Calculated properties

We ran r2SCAN, with independent particles on MgAl3B8 in P6/mmm and found that its film extinction coefficient at 193 nm is 2.43, its optical constant n of the film at a wavelength of 193 nm is 2.67 and its thickness for OD 3 at 193 nm is 42 nm.
When HfZrN2 in R-3m is calculated with r2SCAN, with independent particles, the film extinction coefficient at 193 nm is 1.38 and the optical constant n of the film at a wavelength of 193 nm is 2.51.